Calculated properties

Compound; Space group; Theory; Magnetic moment [μB per atom]
IrNiNb; Pnma; r2SCAN meta-GGA; 0.0
Al3RuNi2; P-3m1; r2SCAN meta-GGA; 0.0
Be2Ti2C3; P6_3/mmc; r2SCAN meta-GGA; 0.0
LiSi5C5; P3m1; r2SCAN meta-GGA; 0.0
HgCu2SiTe4; Pmn2_1; r²SCAN+rVV10; 0.0
Zn3Ni2Sc2Li3Sb5; Imm2; r2SCAN meta-GGA; 0.0
Pt3Zr; R-3m; r²SCAN+rVV10; 0.0
Sr3Ti2Si(BO3)6; P-1; r2SCAN meta-GGA; 0.0